Crystal & Case & Functional & Remark & Result \\
\hline
a free-standing (110) film of 2 cation layers cut from tetragonal (P42/nmc) Hf0.5Zr0.5O2 & indexed on a 3.6 × 3.6 × 5.2 Å cell, Hf and Zr in alternate planes, with 2 × (O replaced by 2 F) on each face per 26 Å² cell & HSE06 on r²SCAN+rVV10 geometries & not checked against measurements; the film left that phase as it relaxed, and what it became depends on the search; the bare film was held to its symmetry & E(products) − E(reactants) per O replaced by 2 F when the clean slab reacts with HF and liberates H2O -3.635 eV \\
free-standing HfO2 slab (parent phase: polar orthorhombic Pca21, orientation: (001), cation layers: 6) & bulk polarization along c, both surfaces with 1 NH3 adsorbed apiece per 26 Å² cell, surface polarity assigned as cleaved & one-shot HSE06 on r²SCAN+rVV10 orbitals and geometries & not checked against measurements; the film left that phase as it relaxed, and what it became depends on the search; rough, as the bare film leaves this phase & mean NH3 uptake energy per molecule, relative to the adsorbate-free film (negative if downhill) -0.815 eV \\
a free-standing (001) film of 6 cation layers cut from polar orthorhombic (Pca21) ZrO2 & polar axis c, with 1 × (3 O replaced by 2 N) on each face per 27 Å² cell, faces named by its polarization as cut & LDA on r²SCAN+rVV10 geometries & not checked against measurements; the film left that phase as it relaxed, and what it became depends on the search; rough, as the bare film leaves this phase & E_sub per 2 N replacing 3 O (bare film reference, NH3 source, H2O by-product, negative if favorable) 4.927 eV \\